Q: What does r2SCAN+D3(BJ) give for MgHg2ZnTe4 in Pmm2?
A: The V/N is 32.6 Å³ per atom.

Task: estimate the GGA-PBEsol result for SnMgCs₂Cl₆ in Fm3̄m.
Answer: V/N 29.2 Å³ per atom

Q: What does r2SCAN+D3(BJ) give for Zr₂SSe₂Te in Pm (+0.8% axial strain in the [001] direction)?
A: The V/N is 26.8 Å³ per atom.

Q: What does PET-MAD-S 1.6 (machine-learned potential) give for Tl₃Ag₃TeSe₅ in Cm?
A: The V/N is 24.2 Å³ per atom.

Task: estimate the MS1 result for TiTaNbIr in F-43m (-0.5% biaxial strain in the (001) plane).
Answer: V/N 15.9 Å³ per atom

Task: estimate the HSE result for InLaSiGe in P3m1.
Answer: V/N 24.3 Å³ per atom

Q: What does TM give for CoZn₃N in P4/mmm?
A: The V/N is 12.3 Å³ per atom.

Task: estimate the DFT-LDA result for GaScRb₂Br₆ in R3̄.
Answer: V/N 31.0 Å³ per atom

Task: estimate the MACE-MPA-0 (machine-learned potential) result for Cu₃Ir₂Pt in P6̄m2.
Answer: V/N 13.5 Å³ per atom

Q: What does r2SCAN+rVV10 give for GaPtBa₂ in R3m?
A: The V/N is 37.9 Å³ per atom.

Task: estimate the rVV10 result for Pb₂Te₃ in R3̄m.
Answer: V/N 35.3 Å³ per atom

Q: What does SCAN give for RbBTiO₄ in F4̄3m?
A: The V/N is 15.3 Å³ per atom.

Task: estimate the r2SCAN+rVV10 result for WHfSSe₃ in P3m1.
Answer: V/N 22.0 Å³ per atom

Task: estimate the GGA-PBEsol result for Ag₂AuPd₅ in P2/m.
Answer: V/N 15.3 Å³ per atom

Task: estimate the r²SCAN result for HgSb2Te2Cl2 in C2/m.
Answer: V/N 31.5 Å³ per atom

Q: What does PET-OMat-S (machine-learned potential) give for AlScGe in I4/mmm?
A: The V/N is 18.2 Å³ per atom.